Eu3GaP3 [Cmce, No. 64] was studied in r2SCAN+rVV10, where its ρ × λ (worst axis) equals 115 ×10⁻¹⁶ Ω m² and its transport spin polarization Pt equals 48 %.
La2PdAu [Amm2, No. 38] was studied in DFT (r2SCAN), where its ρ × λ (worst axis) equals 14.1 ×10⁻¹⁶ Ω m².